First-principles data

Formula & Space group & Theory & Theoretical band gap [eV] \\
\hline
K3TlMn2Br9 & P-3m1 & HSE & 0.0 \\
Zn2SnTa2O8 & C2/c & r²SCAN & 3.0 \\
tetragonal VRh$_2$Pt & P4/mmm & r²SCAN & 0.0 \\
monoclinic LiWMoO$_3$(PO$_4$)$_2$ & Cm & HSE & 2.5 \\